Simulation summary

formula & space group & case & method & remark & result & expt. \\
\hline
AgFe2GaTe4 & I-42m & Li substituting for Fe, 1 in 8 & r²SCAN & doubtful: the moment doesn't fit the electron count, so bands are partly filled on this k-mesh & calculated energy gap between occupied and unoccupied states 0.000 eV & - \\
TlSe-type InTe & - & Hf_In (10-fold site), 1 in every 16 substituted & r²SCAN & - & a-axis lattice constant 8.263 angstrom; lattice constant c 7.389 angstrom & - \\
Mn2AlB2 & P4/mbm & Re substituting for Mn, 1 in 12 & PET-OMat-S (machine-learned potential) & - & energy of substitution 0.69 eV & - \\
trigonal Rb2KTa3O9 & P3m1, #156 & - & MACE-MPA-0 (machine-learned potential) & - & bulk modulus B 103 GPa & - \\
monoclinic BaCa3Au2O4Cl2 & Pm, #6 & - & r²SCAN & doubtful & CBM effective mass 0.64 m_e & - \\
trigonal TiPt4S3Se7 & P3m1, #156 & V_Se^{×} (site 1 of 7), 45-atom supercell & rev-vdW-DF2 & doubtful: the average over energy may be far from the value at the Fermi level itself, and can even change the other way & DOS near EF (about ±0.4 eV) 0.286 states/eV per atom & - \\
α-V2O5(100) surface & - & 5.3 Å thick & HSE06 & - & calculated band gap 4.38 eV & bulk V2O5 (Pmmn): band gap 2.2 eV (indirect) \\
orthorhombic FeCoNi3(001) surface & Cmcm, #63 & 3.5 Å thick & PBEsol & - & calculated band gap 0.00 eV & - \\